Compound & Case & Functional & Result \\
\hline
P42/nmc tetragonal modification of ZrO$_2$ & epitaxial constraint: polar phase (101), biaxial strain -1%, orientation chosen by lowest energy for this phase & r2SCAN+rVV10 & mean Bader net atomic charge on zirconium 2.70 e; mean Bader net atomic charge on oxygen -1.35 e \\
HfO$_2$ (tetragonal, P42/nmc) with [Zr] = 25% of cation sites and the dopants filling consecutive cation planes normal to the FE-phase a axis one by one & Hf$_{24}$Zr$_8$O$_{64}$ supercell, zero stress & r2SCAN+rVV10 & mean Bader net atomic charge on zirconium 2.70 e; mean Bader net atomic charge on hafnium 2.74 e; mean Bader net atomic charge on oxygen -1.36 e \\
monoclinic (P21/c) ZrO2 with N on 3.12% of the anion sites and H on 3.12% of the anion sites & Zr$_{32}$O$_{60}$N$_2$H$_2$ supercell, zero stress & r2SCAN+rVV10 & mean Bader net atomic charge on zirconium 2.66 e; mean Bader net atomic charge on oxygen -1.34 e; mean Bader net atomic charge on nitrogen -1.69 e; mean Bader net atomic charge on hydrogen -0.63 e \\
polar orthorhombic (Pca21) ZrO2 with N on 1.56% of the anion sites and F on 1.56% of the anion sites & Zr$_{32}$O$_{62}$NF supercell, zero stress & r2SCAN+rVV10 & mean Bader net atomic charge on zirconium 2.68 e; mean Bader net atomic charge on oxygen -1.35 e; mean Bader net atomic charge on nitrogen -1.67 e; mean Bader net atomic charge on fluorine -0.82 e \\
monoclinic (P21/c) ZrO2 with S on 6.25% of the anion sites & Zr$_{32}$O$_{60}$S$_4$ supercell, zero stress & r2SCAN+rVV10 & mean Bader net atomic charge on zirconium 2.65 e; mean Bader net atomic charge on oxygen -1.34 e; mean Bader net atomic charge on sulfur -1.14 e \\